When CoNi2Zn (space group P4/mmm, no. 123) is calculated with PET-OMat-S (machine-learned potential), the elastic stiffness coefficient c44 is 89.68 GPa and the ν (Hill average) is 0.350.
When H2Ca2O3 (space group P-3m1) (+1.6% uniaxial strain along [11-20]) is calculated with ωB97X, the optical absorption threshold at 10 per micron is 11.02 eV, the R at 589 nm is 4.036 %, the index of refraction n for 589 nm light is 1.503, the extinction coefficient κ (λ = 589 nm) is 0.000, the index of refraction n for 193 nm light is 1.568 and the extinction coefficient κ (λ = 193 nm) is 0.000.